According to r2SCAN+rVV10, Ba$_3$HfS$_5$ [I4/mcm, no. 140] has a magnetic moment per atom of 0.00 Bohr magnetons per atom. At the r2SCAN level, NaCaLaF$_6$ [P3, no. 143] shows an E$_{form}$ of -4.07 eV per atom. At the HSE06 level, LiBC2 [Cmcm] shows a computed electronic band gap of 1.14 eV. According to r2SCAN, YCuAsI [P$\bar{3}$m1, no. 164] has a static dielectric constant of 12.0. At the r2SCAN+D4 level, PtGeTe [P213] shows a volume per atom of 20.6 Å^3/atom. At the r2SCAN+rVV10 level, Rb$_2$NaBiCl$_6$ [R$\bar{3}$, no. 148] shows a mass per unit volume of 3.42 g/cm³, a decomposition energy ΔE$_d$ (compound minus competing phases) of 17 meV/atom and a crystal binding energy relative to isolated atoms of 3.19 eV per atom. At the r2SCAN level, Rb$_2$TeI$_4$Cl$_2$ [I4/mmm, no. 139] shows a magnetic moment per atom of 0.00 Bohr magnetons per atom. At the PBEsol, for the best-conducting or the mean polarisation level, Pd$_4$In$_3$Ga [Im$\bar{3}$m, no. 229] (wavelength: 633, thickness: 10) (remark: above a zero of ε1 at 2.63 eV that is too damped to count) shows a lowest plasmon energy (best-conducting or mean polarization) of 11.62 eV. At the the learned potential PET-MAD, at its own relaxed structure and not DFT's level, Sc$_2$PH$_2$ [P$\bar{3}$m1, no. 164] shows a mean atomic volume of the MLFF-optimized structure of 13.14 Å^3/atom, a ML-potential energy of formation for structures optimised with the same potential of -1.091 eV per atom and a MLIP energy above competing phases (MLIP-relaxed structures) of 40 meV/atom. At the r2SCAN level, YZn2Ge2 [I4/mmm] shows a mass per unit volume of 6.53 g/cm³, a decomposition energy ΔE$_d$ (compound minus competing phases) of 104 meV/atom, a crystal binding energy relative to isolated atoms of 3.35 eV per atom and a total density of states (TDOS) at E$_F$ of 0.33 per eV per atom. According to Boltzmann equation in PET-MAD, on a structure that the potential relaxed and DFT didn't, Li4Sr2CuN3 [Cmmm] (temperature: 300) has an off-diagonal share of the lattice thermal conductivity at 300 K in an MLIP-based BTE calculation of 2 %, a relative weight of the four-phonon channel in the scattering of phonons that carry heat, from MLIP-based Boltzmann transport at 300 K of 7 % and a Λ at κ$_{cum}$/κ$_L$ = 0.5 (MLP-based phonon BTE, 300 K) of 21.6 nm. As measured, Zr2CS (P63/mmc) has a density of 6.2 g/cm³ (theoretical density from lattice parameters). At the r2SCAN level, zirconium sulfocarbide [R$\bar{3}$m, no. 166] shows a mass per unit volume of 6.01 g/cm³, a decomposition energy ΔE$_d$ (compound minus competing phases) of 70 meV/atom, a crystal binding energy relative to isolated atoms of 6.97 eV per atom and a total density of states (TDOS) at E$_F$ of 0.32 per eV per atom. According to Boltzmann equation in PET-MAD, on a structure that the potential relaxed and DFT didn't, La$_2$GeCl$_2$ [R$\bar{3}$m, no. 166] (temperature: 300) has an off-diagonal share of the lattice thermal conductivity at 300 K in an MLIP-based BTE calculation of 2 %, a relative weight of the four-phonon channel in the scattering of phonons that carry heat, from MLIP-based Boltzmann transport at 300 K of 8 % and a Λ at κ$_{cum}$/κ$_L$ = 0.5 (MLP-based phonon BTE, 300 K) of 27.3 nm. According to r2SCAN+rVV10, NaIn3Bi [P4mm] has an E$_{form}$ of -0.14 eV per atom. At the r2SCAN level, RbB$_5$C [Pmc2$_1$, no. 26] (remark: without LO-TO splitting) shows a highest phonon wavenumber at q = 0 (without LO–TO splitting) of 1192 cm-1. According to r2SCAN, quasi-harmonic to first order, Li$_2$TmZn$_4$ [P6$_3$/mmc, no. 194] has a mean linear thermal expansion coefficient at 300 K from r2SCAN of 17.5 ×10⁻⁶ K⁻¹, an average linear thermal expansion coefficient from 300 to 1000 K calculated with r2SCAN of 19.2 ×10⁻⁶ K⁻¹, an average Grüneisen parameter at 300 K (r2SCAN) of 0.89 and a (∂P/∂T)_V at 300 K (r2SCAN) of 2.06 MPa/K. According to HSE06, on the structure from r2SCAN, K$_2$Hf(BO$_3$)$_2$ [P$\bar{3}$, no. 147] has an ε$_∞$ (HSE06) of 2.70. According to HSE06, Si$_2$O(PO$_4$)$_2$ [I4/m, no. 87] has a computed electronic band gap of 7.49 eV. According to r2SCAN, YBi$_2$O$_4$Cl [P4/mmm, no. 123] has a bulk elastic modulus of 78 GPa. At the HSE06 level, SrAg$_2$GeSe$_4$ [I222, no. 23] shows a computed electronic band gap of 0.79 eV. According to r2SCAN+rVV10, cesium hexafluoroiodate(V) [R$\bar{3}$, no. 148] has an E$_{form}$ of -2.09 eV per atom. According to r2SCAN+U, BaNiF$_5$ [C2/m, no. 12] has a mass per unit volume of 5.08 g/cm³ and a decomposition energy ΔE$_d$ (compound minus competing phases) of 17 meV/atom. According to r2SCAN+rVV10, CsCd4Sb2I3 [P-4m2] has an E$_{form}$ of -0.57 eV per atom. According to r2SCAN+rVV10, Sr$_3$In$_3$N [Cmcm, no. 63] has an E$_{form}$ of -0.64 eV per atom.